DFT results

When the reaction SiCl3CH2CHCH2* → SiCl2CH2CHCH2* + Cl* on Ni-terminated δ-Ni2Si(100) (axes b < a < c) is calculated with harmonic transition-state theory on rev-vdW-DF2 (remark: this method missed its lab check on barriers), the log₁₀ of the forward rate constant kf (s⁻¹) at 200 °C is 8.5, the log₁₀ of the forward rate constant kf (s⁻¹) at 300 °C is 9.2, the log₁₀ of the forward rate constant kf (s⁻¹) at 400 °C is 9.6, the log₁₀(k_−1/s⁻¹), reverse step, per site with θ = 1 for each reacting adsorbate, T = 300 °C is -1.4 and the base-10 logarithm of the reactive sticking coefficient at 300 °C is 0.0.
When the reaction Hf(N(CH3)2)(NH3)* → Hf(N(CH3)2)(NH2)* + H* on Hf/N-terminated HfN(100) is calculated with harmonic transition-state theory on r2SCAN+rVV10//rev-vdW-DF2 (remark: the same calculation in rev-vdW-DF2 missed its lab check on barriers; the program warned about an electronic state; the barrier may be too low, as DFT didn't follow the whole path), the log₁₀ of the forward rate constant kf (s⁻¹) at 200 °C is 11.6, the log₁₀ of the forward rate constant kf (s⁻¹) at 300 °C is 11.7, the log₁₀ of the forward rate constant kf (s⁻¹) at 400 °C is 11.8 and the log₁₀(k_−1/s⁻¹), reverse step, per site with θ = 1 for each reacting adsorbate, T = 300 °C is -6.0.